Computed values

Within HSE06 on r2SCAN geometries, an O atom (bonded to 1 In, 1 Ga and 2 Zn; 3.11 Å from the defect) at interstitial H (charge -1; as a hydroxyl; nearest metals Ga at 2.4 Å, In at 2.6 Å, Ga at 2.7 Å, Ga at 2.9 Å and Zn at 3.1 Å) in amorphous InGaZnO4 generated with a cooling rate of 3 K/ps (remark: such values missed their lab check; a learned potential made the glass; metals trap two of the electrons, and in HSE06 such forms are almost never as stable as charge +1; the sign means little, as η is near 1) is found to have a ¹⁷O QCC (C_Q) of -2.24 MHz.
Within r2SCAN meta-GGA, Si (No. 227) (stretched along [210], otherwise unconstrained) is found to have a lateral strain in the [001] direction at 15% elongation of -5.4 %, a lateral strain in the [001] direction at 17.5% elongation of -6.7 %, a lateral strain in the [001] direction at 20% elongation of -8.3 %, a lateral strain in the [001] direction at 22.5% elongation of -10.6 % and a lateral strain in the [001] direction at 25% elongation of -13.0 %.